Computed values

In₂O₃(111) (bixbyite, Ia-3, fluorinated surface, 3.4 F/nm²), top In atom (originally bonded to 3 O and 3 F) carrying 2 Br (the surface has 2 F fewer), surface area of 1.78 nm² per cell; r2SCAN+rVV10 (remark: a state may be metastable); Bader charge of the In atom: 1.86 e; total Bader charge of the ligands: -1.08 e; outward displacement of the In atom: 0.05 Å; length of the In atom's shortest bond to the surface: 2.10 Å; number of the In atom's remaining bonds to the surface: 4
wurtzite GaN [P63mc], Hg on Ga's site, net spin 2 μB at charge +1 and 1 μB at charge 0; DD-r2SCAN + one-dimensional multiphonon theory with HSE06 coupling (remark: from an extrapolated curve; near or past the s-wave limit, so it only shows fast capture; such values missed their lab check badly, and real capture can be far faster); direct multiphonon capture cross-section at 300 K (hole capture at charge 0): 4.9e-14 cm²
InP [F4̄3m], intrinsic stacking fault (ISF) on (111), 3% out-of-plane compression, with work against the resulting constant stress counted in the energy; r2SCAN meta-GGA (remark: not checked against measurements); fault energy: 28.8 mJ/m²
amorphous InGaZnO_x (In/Ga/Zn molar ratio 1/1/4), O atom (bonded to 1 Ga and 2 Zn; 2.91 Å from the defect) at an O vacancy holding one H (charge -1; as H on metal; the missing O was bonded to 4 Zn; nearest metals Zn at 1.1 Å, Zn at 1.6 Å, Zn at 2.2 Å, Zn at 3.2 Å and Zn at 3.3 Å); r2SCAN meta-GGA (remark: such values missed their lab check; a learned potential made the glass; metals trap two of the electrons, and in HSE06 such forms are almost never as stable as charge +1; includes a lasting rearrangement of the glass); quadrupole coupling C_Q of ¹⁷O: -4.77 MHz; field-gradient asymmetry η: 0.34
reaction Ni(iPr-dad)* + O* → Ni(CH3CH(CH3)NCHCHNC(CH3)CH3)* + OH* on Ni(111), iPr-dad: 1,4-diisopropyl-1,4-diazabutadiene; RPBE//rev-vdW-DF2; activation barrier from the separately adsorbed reactants: 1.06 eV
(2×1)-reconstructed Si(100) carrying one F on every dimer atom, etch step F(g) → F (on its neighbour Si), with the surface's Si-Si parted (the first reaction of F• near the Si-Si back bond of (*Si)2SiF2; once the site has reacted with 1 F2), surface area of 1.18 nm² per cell; rev-vdW-DF2//r2SCAN+rVV10 (remark: not checked against measurements); reaction energy (from the separated reactants to the product): -3.37 eV
an extra Ti atom in amorphous TiN, relaxed from the largest voids, mean over sites; PBEsol on r2SCAN geometries (remark: not checked against measurements; a learned potential made the glass); solution energy (against bulk Ti): -1.30 eV
underdense amorphous InGaZnO₄ of density 4.75 g/cm³, O atom (bonded to 1 In and 3 Zn; 3.47 Å from the defect) at interstitial H (charge +1; as a hydroxyl; nearest metals Ga at 2.5 Å, In at 2.8 Å, In at 2.9 Å, In at 3.0 Å and In at 3.0 Å); r2SCAN meta-GGA (remark: not checked against measurements; a learned potential made the glass; includes a lasting rearrangement of the glass; without the cell's charged background, about 0.2 eV higher per unit of positive charge; with the core hole its sign may differ); initial-state O 1s binding-energy shift (relative to its element's mean in the defect-free film): 0.50 eV; initial-state O 1s binding-energy shift (relative to the same atom without the defect): 0.30 eV